DFT results

| Compound | System | Method | Remark | Weakening of adsorption relative to the clean surface (positive if weaker) [eV] |
|---|---|---|---|---|
| CH3OH adsorbed on Ru(10-15) precovered with 0.6 cymene per nm² | 1.69 nm² cell, cymene: p-cymene | rev-vdW-DF2 | this method missed its lab check on clean surfaces; the search may have missed a lower arrangement of the layer; the clean surface's cell may differ in width | 0.08 |